Simulation summary

At the r2SCAN molecular dynamics level, a lattice B atom given an initial recoil energy in boron nitride (h-BN structure, bonded to 3 N, 192-atom cell, 0 K, r2SCAN+rVV10 lattice parameters, PKA direction [0.37 -1 0.63 0.62] in four-index notation, 58° off-bond, 0.6 Å impact parameter on the N atom 4.1 Å ahead) (remark: not checked against measurements; from the kinematics of one head-on collision with a free atom) shows a kinematic threshold energy E_th of incident Xe ions for any lasting lattice damage of 133 eV and a minimum incident electron energy to transfer the threshold displacement energy (any surviving defect) of 159 keV. At the r2SCAN molecular dynamics level, a recoiling Al atom in AlSb (F-43m) (bonded to 4 Sb, 144-atom cell at 0 K, kicked along [-1 -0.72 0.65], 11° from pointing at a bonded neighbour, on a line that passes 0.5 Å from the Sb atom 2.6 Å ahead) (remark: not checked against measurements; from the kinematics of one head-on collision with a free atom) shows a kinematic threshold energy E_th of incident Xe ions for any lasting lattice damage of 31.8 eV and a minimum incident electron energy to transfer the threshold displacement energy (any surviving defect) of 187 keV.